First-principles data

Task: estimate the HSE06 result for an O vacancy near the nitrided SiO<sub>2</sub>/Si(001) interface (depth 0.9 Å in Si (interface 1), site coordinated by 2 Si) (remark: one site in one model; one charge is only metastable; this method missed its lab check).
Answer: thermodynamic transition level ε(0/-1) relative to the Si valence band maximum 2.99 eV, CTL (0/-1) depth below the Si CBM -1.87 eV, (0/-1) charge transition level above the a-SiO<sub>2</sub> VBM 6.81 eV, depth of the (0/-1) defect level below the conduction band edge of amorphous SiO<sub>2</sub> 0.67 eV, thermodynamic transition level ε(0/-2) relative to the Si valence band maximum 2.26 eV and CTL (0/-2) depth below the Si CBM -1.13 eV

Q: What does transition-state theory with Eckart tunneling on r2SCAN-D4//ωB97X-D3(BJ) give for the gas-phase oxidative addition Pt(CH2CHCH2)2 + GeH4 → PtH(CH2CHCH2)2(GeH3) (remark: the same calculation in ωB97M-V missed its lab check on rates; may be far slower at low pressure)?
A: The log10 k<sub>HPL</sub> at 100 °C (k in cm³/molecule/s) is -17.8, the log10 k<sub>HPL</sub> at 200 °C (k in cm³/molecule/s) is -16.8, the log10 k<sub>HPL</sub> at 300 °C (k in cm³/molecule/s) is -16.1 and the log10 k<sub>HPL</sub> at 400 °C (k in cm³/molecule/s) is -15.6.

Q: What does r2SCAN give for aluminum-site germanium neighboring aluminum-site calcium in w-aluminum nitride (charge 0, atom: N with 1 Ge at 1.81 Å, 2 Al at 1.85 to 1.87 Å and 1 Ca at 2.22 Å, 1.8 Å from the defect)?
A: The ground-state q<sub>Bader</sub>(N) is -2.05 e and the Bader charge difference Δq of N (defective minus pristine crystal) is 0.36 e.

Task: estimate the HSE06 result for magnesium-site scandium neighboring magnesium-site boron in cubic MgO (magnesium oxide) [Fm-3m] (charge +1, spin 1/2, about Cs symmetry, nucleus: B with 3 O at 1.53 to 1.54 Å and 3 Mg at 2.53 Å, part of the defect and with the most spin) (remark: in a test radical the isotropic part was over 25% off the all-electron value).
Answer: boron-11 hyperfine tensor eigenvalue closest to zero 603 MHz, principal ¹¹B hyperfine coupling constant with the second-largest absolute value 603 MHz, boron-11 HFC principal value (largest in magnitude) 717 MHz and core-polarization correction to the ¹¹B Fermi-contact hyperfine coupling -35.4 MHz

Q: What does PBEsol give for diffusion of C along the (20-21)[1-210] symmetric tilt GB in hcp Ru (remark: the same calculation in r2SCAN missed its lab check)?
A: The solute segregation energy from the preferred site in bulk ruthenium (negative for binding) is -1.34 eV.

Task: estimate the HSE06 result for an O vacancy with added N near the interface of amorphous SiO2 on amorphous InGaZnO4 (5.6 Å into the amorphous SiO2 from interface 1) (remark: one site in one model).
Answer: M<sub>tot</sub> (spin) for charge state -1 0.00 μB, distance from the N atom to its nearest bonded neighbor, Si, in the -1 charge state 1.605 Å and IAO charge on the nitrogen atom (q = -1) -1.23 e

Task: estimate the B3LYP-D4/C-PCM result for the second transition state in the aqueous cleavage of the Si-P bond of SiF3-PH2 (a cluster model of phosphorus-doped silicon) by HF (3 further explicit waters, etchant at 1 mol/L, associative path; at this point: 2 H transfers).
Answer: distance between the central Si and the leaving P 2.283 Å and magnitude of the imaginary vibrational frequency 1026 cm⁻¹

Task: estimate the HSE06 on r2SCAN geometries result for an In atom (with a share of the trapped electrons; neighbours O at 2.05, 2.16, 2.40 and 2.50 Å; nearest metal In at 2.78 Å; 4.28 Å from the defect) at interstitial H (charge -1; as a hydroxyl; nearest metals Ga at 2.4 Å, Ga at 2.6 Å, In at 2.6 Å, Ga at 2.7 Å and In at 3.0 Å) in amorphous In-Ga-O with In:Ga = 1:2 (remark: such values missed their lab check, which had only other elements; a learned potential made the glass; metals trap two of the electrons, and in HSE06 such forms are almost never as stable as charge +1).
Answer: ¹¹⁵In quadrupolar coupling constant C_Q -502 MHz and asymmetry parameter η of the electric field gradient tensor 0.41

Q: What does r2SCAN ΔSCF on r2SCAN+rVV10 geometries give for a Hf atom (in Cl5H5HfN3Si2; bonded to 3 N, and to 4 N of the surface) of the adsorbed product of the step Hf-N-H* + Si2Cl6 → Hf-N-Si(SiCl3)Cl2* + HCl (earlier: HfCl4 binds at N-H and loses Cl as HCl, then NH3 replaces the grafted group's Cl with NH2, releasing HCl (three times); SiCl3 = trichlorosilyl) on (0001) surface of β-Si<sub>3</sub>N<sub>4</sub> with NH<sub>2</sub> and NH coverages of 6.0 and 6.0 nm⁻² (surface coverage 0.67 nm⁻²) (remark: not checked against measurements; the product may have lower forms; less sure for a transition metal in a compound)?
A: The hafnium 4f7/2 core-electron binding energy shift (ΔCEBE) from Hf bonded to 4 Cl in gaseous HfCl<sub>4</sub> is -4.82 eV, the initial-state part of BE(Hf 4f7/2) − BE(4f7/2 of Hf bonded to 4 Cl in HfCl<sub>4</sub> gas) is -3.53 eV and the electronic relaxation part of the hafnium 4f7/2 XPS shift, referenced to Hf attached to 4 Cl in HfCl<sub>4</sub> vapour is -1.29 eV.

Task: estimate the r2SCAN+rVV10 on rev-vdW-DF2 geometries result for an ordered monolayer of the phosphonic acid C7H9O3P (R-PO(OH)2 → RPO3H* + ½ H2, R = benzyl) on bare Pt(111) surface (5 molecules/nm², 2 per cell) (remark: this kind of calculation missed its lab check; such changes were mostly too negative).
Answer: overlayer-induced change in work function ΔW -1.87 eV

Task: estimate the rev-vdW-DF2 result for the band of the bend of CH bonded to two C and two W (mixed with the bend of CH bonded to two C and W; the 5th highest in wavenumber of 5 such; one mode per cell) at the reacting site after the step RuCp2 → Ru(C5H5)* + C5H5* on bare W(110) (1.1 nm² cell) (remark: such values missed their lab check in r2SCAN+rVV10; the product may have lower forms).
Answer: harmonic frequency ω 720 cm⁻¹

Task: estimate the binary-encounter-Bethe (BEB) theory on G0W0 levels//ωB97X-D3(BJ) result for gaseous Al(AsH3) (name: (arsine)aluminium) (remark: this method missed its lab check).
Answer: peak value of the total electron ionisation cross-section Q<sub>ion</sub> 11.0 Å²

Task: estimate the RPBE ΔSCF on r2SCAN+rVV10 geometries result for a Ti atom (in C4H12N2Ti; bonded to 2 N, and to 3 Ir of the surface) of the adsorbed product of the step Ti(NMe2)3* → Ti(NMe2)2* + NMe2* (earlier: Ti(NMe2)4 dissociates at its bond to NMe2) on clean Ir(111) surface (surface coverage 0.98 nm⁻²) (remark: not checked against measurements; the product may have lower forms; less sure for a transition metal in a compound).
Answer: core-level Ti 2p3/2 binding-energy shift (relative to Ti bonded to 4 N in gaseous Ti(NMe2)4, after adding the adsorbate-free surface's work function) -0.50 eV

Q: What does r2SCAN give for an O atom (bonded to 3 Ga; 2.93 Å from the defect) at an O vacancy (charge +2; the missing O was bonded to 3 Ga; nearest metals Ga at 1.9 Å, Ga at 2.2 Å, Ga at 2.3 Å, Ga at 3.0 Å and Ga at 3.5 Å) in amorphous Ga-Zn-O with Ga:Zn = 5:1 (remark: such values missed their lab check; a learned potential made the glass)?
A: The ¹⁷O C_Q is 5.05 MHz and the asymmetry parameter η of the electric field gradient tensor is 0.68.

Q: What does HSE06 give for F on O's site next to Sr on La's site in hexagonal La2O3 [P-3m1] (charge +1, spin 1/2, on the O site with 6 La at a mean 2.73 Å, about C1 symmetry, nucleus: O with 5 La at 2.79 to 2.83 Å, 1 Sr at 2.83 Å and 6 O at 2.98 to 3.19 Å, with the most spin) (remark: a lower, rearranged state exists)?
A: The isotropic hyperfine parameter a for ¹⁷O is -36.0 MHz, the ¹⁷O anisotropic HFCC A<sub>aniso</sub> (A∥ = A<sub>iso</sub> + 2A_aniso) is -122 MHz, the ¹⁷O C<sub>Q</sub> is -15.8 MHz, the η<sub>Q</sub> is 0.02, the N↑ − N↓ in the atom's Voronoi cell is 0.865 electrons and the s contribution to the site's PAW-sphere spin magnetisation is 0.011 electrons.

Q: What does PBEsol + Kubo-Greenwood give for a random distribution of Cl on the Si sublattice of orthorhombic Ni<sub>2</sub>Si (dinickel silicide) [Pnma] (concentration 19% on the silicon sublattice, 6.2 per 100 sites overall, frozen ions, orientationally averaged) (remark: many defects may have changed form on relaxing)?
A: The residual resistivity ρ<sub>0</sub> is 132 uOhm cm and the concentration-normalised residual resistivity of the defects is 21 μΩ cm per % of sites.

Q: What does r2SCAN give for an O atom (bonded to 2 In and 3 Zn; to 2 In and 4 Zn without the defect; 2.41 Å from the defect) at an O vacancy (charge +2; the missing O was bonded to 2 In and 2 Zn; nearest metals Zn at 2.1 Å, In at 2.2 Å, In at 2.3 Å, Zn at 2.4 Å and Zn at 3.2 Å) in amorphous In-Ga-Zn-O (In:Ga:Zn = 5:1:6) (remark: not checked against measurements; a learned potential made the glass; without the cell's charged background, about 0.2 eV higher per unit of positive charge; with the core hole its sign may differ)?
A: The initial-state O 1s core-level shift (CLS) from the mean O binding energy in the defect-free film is 0.17 eV and the initial-state contribution to the O 1s binding energy shift, referenced to the same atom with no defect present is 0.30 eV.

Task: estimate the r2SCAN with HSE06 band edges result for the palladium interstitial in luzonite-type Ga<sub>0.75</sub>Al<sub>0.25</sub>As (ordered alloy, at the chemical-potential limit that minimizes the defect formation energy, μ_Pd = -0.75 eV referenced to the element) (remark: a lower state may be missing; the defect may not keep this charge in a larger cell; not checked against measurements).
Answer: formation energy at the VBM for charge state +2 2.17 eV and formation energy at the VBM for charge state -1 4.26 eV

Task: estimate the r2SCAN with half a core hole result for an O atom (neighbours Ga at 1.82 Å (which has 4 O), Ga at 1.90 Å (5 O), Ga at 1.92 Å (5 O)) in amorphous In-Ga-O with In:Ga = 1:5 (non-defective cell, melt-quench realization 8, spectrum broadened by 1 eV, photon energies calibrated using the experimental ZnO peak) (remark: not checked against measurements; a learned potential made the glass).
Answer: O K-edge absorption intensity at the top of peak 1 of 2 (as a cross section) 0.74 Mb and O K-edge XANES peak height (absolute cross section, 2nd of 2 peaks) 1.42 Mb

Task: estimate the PBEsol ΔSCF on r2SCAN+rVV10 geometries result for an S atom (bonded to H and C, and to Zn of the surface) of intact adsorbed EtSH on fluorinated wurtzite ZnO(10-10), with 11.9 F per nm² (coverage 0.75 per nm²) (remark: its lab check passed, but had no case like this; the surface is metastable, as it has a lower form; a bond of the surface opens).
Answer: S 2p3/2 binding energy (referenced to the vacuum level of the adsorbate-free surface, calibrated to one measured line) 170.73 eV

Q: What does RPBE + harmonic transition-state theory on rescaled r2SCAN geometries and vibrations give for diffusion of interstitial argon in orthorhombic ZrSi<sub>2</sub> (zirconium disilicide) [Cmcm] (kick-out ground state (Ar replacing Si), along [100], the fastest direction, Ar partial pressure 1 bar, assuming infinite dilution and no compound) (remark: not checked against measurements; the small cell strains the saddle, raising its energy; one saddle of the network is mostly a move of host atoms, with an assumed prefactor; reaching this path from the most stable site may cost more)?
A: The log10 permeability in atoms/(m·s) at 100 °C is -108.2, the log10 permeability in atoms/(m·s) at 400 °C is -53.3 and the log10 permeability in atoms/(m·s) at 800 °C is -27.8.

Task: estimate the LAK on r2SCAN geometries result for an O atom (bonded to 2 Ga and 1 Zn; 3.73 Å from the defect) at an O vacancy (charge +2; the missing O was bonded to 3 Ga; nearest metals Ga at 2.5 Å, Ga at 3.3 Å, Zn at 3.3 Å, Zn at 3.4 Å and Ga at 3.5 Å) in amorphous Ga-Zn-O with Ga:Zn = 2:1 (remark: such values missed their lab check; a learned potential made the glass; includes a lasting rearrangement of the glass).
Answer: ¹⁷O C_Q 5.64 MHz

Q: What does RPBE on r2SCAN+rVV10 geometries give for a wurtzite ZnO(0001) film sandwiched between N-terminated VN(111) electrodes under short-circuit conditions (single-domain slab with 8 cation planes, VN in the NaCl structure strained to fit it, atomically abrupt interfaces) (remark: the same calculation in r2SCAN+rVV10 missed its lab check; an electrode reconstructed; a band edge is near the Fermi level in r2SCAN+rVV10, so carriers may spill into the film; includes any change in the interface's bonding)?
A: The change in electron Schottky barrier height on polarization reversal (P away from minus toward the electrode) is 0.71 eV.

Task: estimate the HSE06 on r2SCAN geometries result for an In atom (bonded to 5 O; 2.74 Å from the defect) at interstitial H (charge +1; as a hydroxyl; nearest metals Zn at 2.4 Å, In at 2.6 Å, In at 2.7 Å, In at 2.8 Å and In at 3.4 Å) in amorphous In-Ga-Zn oxide (In:Ga:Zn = 3:1:1) (remark: such values missed their lab check, which had only other elements; a learned potential made the glass).
Answer: ¹¹⁵In quadrupolar coupling constant C_Q 201 MHz

Task: estimate the r2SCAN+rVV10 result for rocksalt-structured GaN with 25% of its cation sites taken by Zn and 8.33% by Mo (cell and ions relaxed to zero stress, single Ga<sub>32</sub>Zn<sub>12</sub>Mo<sub>4</sub>N<sub>48</sub> SQS cell).
Answer: mean Ga charge state from Bader partitioning, positive for electron loss 1.74 e, mean Zn charge state from Bader partitioning, positive for electron loss 1.21 e, mean Mo charge state from Bader partitioning, positive for electron loss 2.30 e and mean N charge state from Bader partitioning, positive for electron loss -1.65 e

Task: estimate the HSE06 result for a substitutional selenium impurity neighboring a substitutional platinum impurity in diamond cubic silicon [Fd-3m] (charge +1, spin 1/2, about C1 symmetry, nucleus: Si with 4 Si at 2.35 to 2.36 Å, 3.87 Å from the atom with the most spin) (remark: sensitive to the k-mesh; rough, as it's sensitive to the k-mesh; the isotropic part lacks core polarization).
Answer: ²⁹Si HFC A<sub>xx</sub> (principal value of smallest magnitude) -29.6 MHz, middle principal silicon-29 HFC value by magnitude -31.2 MHz and ²⁹Si principal hyperfine coupling constant of largest magnitude -45.3 MHz

Task: estimate the BEEF-vdW on rev-vdW-DF2 geometries result for an ordered monolayer of the sulfonic acid C12H26O3S (R-SO3H → RSO3* + ½ H2, R = dodecyl) on bare Al(111) surface (3.63 molecules/nm², 1 per cell) (remark: this kind of calculation missed its lab check; such changes were mostly too negative; a thicker slab binds a little more weakly).
Answer: overlayer-induced change in work function ΔW -1.01 eV

Task: estimate the RPBE + transition-state theory with a kT/h prefactor result for silicon dangling bond with two N neighbors and one O neighbor, near the interface between Si(001) and Si<sub>4</sub>O<sub>5</sub>N<sub>2</sub> (1.9 Å into the amorphous Si4O5N2 from interface 1, total charge 0, reaction: Si-Cl + H2O → Si-OH + HCl) (remark: one path at one site in one model; more than one step, with one saddle converged; not checked against measurements).
Answer: log10 k<sub>f</sub> (k<sub>f</sub> in s⁻¹, ZPE-corrected) at 125 °C -9.7, log10 k<sub>f</sub> (k<sub>f</sub> in s⁻¹, ZPE-corrected) at 400 °C -0.2, base-10 logarithm of the reverse rate constant (s⁻¹) including zero-point energy at 125 °C -13.3 and base-10 logarithm of the reverse rate constant (s⁻¹) including zero-point energy at 400 °C -2.4

Task: estimate the rev-vdW-DF2 result for the reaction cyclo[CH(CH3)CH2CH2CH2CH2]* → cyclo[C(CH3)CH2CH2CH2CH2]* + H* on Sc/Si-terminated ScSi(010) (axes c < a < b) (remark: this method missed its lab check).
Answer: transition-state energy relative to the adsorbed reactant 1.10 eV and apparent activation barrier, referenced to the gas-phase reactant 0.44 eV

Q: What does HSE06 give for La on Hf's site next to P on Si's site in HfSiO4 [I41/amd] (charge -1, spin 1/2, about C1 symmetry, nucleus: O with 1 P at 1.68 Å and 2 Hf at 2.11 to 2.18 Å, 1.68 Å from the atom with the most spin) (remark: this charge is never the stable one)?
A: The ¹⁷O A-tensor eigenvalue of smallest magnitude is -103 MHz, the ¹⁷O principal hyperfine coupling constant (middle by magnitude) is -105 MHz, the ¹⁷O principal hyperfine coupling constant (largest in magnitude) is -179 MHz and the core contribution to the ¹⁷O Fermi contact term is 18.8 MHz.

Task: estimate the transition-state theory with Eckart tunneling on ωB97M-V//ωB97X-D3(BJ) result for the gas-phase ligand exchange Hf(N(CH3)2)3Cp + AlH3 → HfH(N(CH3)2)3 + AlH2Cp (remark: not checked against measurements; in ωB97M-V at 300 °C it's limited by the products' separation, so only an upper bound; overstated, as the saddle lies below the reactants; the pair may be trapped as a complex).
Answer: log10 k<sub>HPL</sub> at 100 °C (k in cm³/molecule/s) -19.9, log10 k<sub>HPL</sub> at 200 °C (k in cm³/molecule/s) -17.2, log10 k<sub>HPL</sub> at 300 °C (k in cm³/molecule/s) -15.5 and log10 k<sub>HPL</sub> at 400 °C (k in cm³/molecule/s) -14.4

Task: estimate the r2SCAN result for an extra W atom in hydrogenated amorphous silicon nitride (SiN:H) with 20% H (charge +4, Fermi level at mid-gap, mean over cells' lowest sites) (remark: not checked against measurements; the glass is a bond-switching model; the guest binds to a flaw of the glass in some cells).
Answer: dissolution energy relative to bulk W 8.88 eV and incorporation energy relative to an isolated W atom 0.95 eV